With r2SCAN with hybrid band edges, we obtain for a-BScO₃ on GaN (remark: a learned potential made the glass; this method failed a lab check: barrier for electrons) an electron injection barrier of 3.042 eV.
Calculations on Cmce Ba₅Sb₄ (201) contacted by P6/mmm TaB₂ (101̄1) with r2SCAN+rVV10 with HSE06 band edges (remark: this method failed a lab check: a barrier's change between two metals on one substrate) yield a ΦBn of 0.33 eV and a ΦBp of 0.38 eV.
Calculations on a HfSi/AlSb (001) Schottky junction with r2SCAN with HSE06 band edges (remark: this method failed a lab check: a barrier's change between two contacts on one III–V crystal; this method failed a lab check: a barrier's change between two nitrides or other such compounds on Si or Ge) yield a ΦBn of 1.06 eV and a ΦBp of 0.51 eV.
Calculations on I4̄2d AgGaS₂ (101) contacted by Pm3̄m TbMg (110) with r2SCAN+rVV10 with HSE06 band edges (remark: this method failed a lab check: a barrier's change between two metals on one substrate; 4f levels left out) yield a ΦBn of 0.35 eV and a ΦBp of 1.92 eV.
With r2SCAN+rVV10 with HSE06 band edges, we obtain for C2/m Zn₂V₂O₇ (021) contacted by Fm3̄m TiN (100) (remark: this method failed a lab check: a barrier's change between two metals on one substrate) a ΦBn of 0.26 eV and a ΦBp of 3.19 eV.
With r2SCAN+rVV10 with HSE06 band edges, we obtain for a Zn (0001) coating on tetragonal zirconia-type ZrO₂ (101) a ΦBn of 1.41 eV.
With r2SCAN+rVV10 with HSE06 band edges, we obtain for Ccce AuSn4(010) on P4/nmm NdOCl(001) (remark: this method failed a lab check: a barrier's change between two metals on one substrate; 4f levels left out) a ΦBn of 1.98 eV and a ΦBp of 3.96 eV.
Calculations on Ge in place of Si at the interface of Y3Si5(0001) on Si(111) (1.3×10¹⁴ per cm²) with HSE06 (remark: an idealized interface; the same calculation in r2SCAN failed its lab check) yield a Schottky barrier height for electrons of 0.18 eV and a hole barrier height of 0.97 eV.
With r2SCAN with HSE06 band edges, we obtain for TiB2 on SiGe(001) (remark: this method failed its lab check) a ΦBn of 0.59 eV and a ΦBp of 0.45 eV.
With r2SCAN+rVV10 with HSE06 band edges, we obtain for I4/mmm Ba₂ZrO₄ (001) contacted by I4/mmm WSi₂ (101) (remark: this method failed a lab check: a barrier's change between two metals on one substrate) a ΦBn of 0.79 eV and a ΦBp of 3.82 eV.
With r2SCAN with HSE06 band edges, we obtain for Ta2C on O-terminated diamond(001) (remark: this method failed its lab check) a ΦBn of 3.16 eV and a ΦBp of 2.14 eV.
With r2SCAN+rVV10 with HSE06 band edges, we obtain for Ir(001) on AlF3(11−20) (rhombohedral trifluoride structure) a ΦBn of 3.51 eV.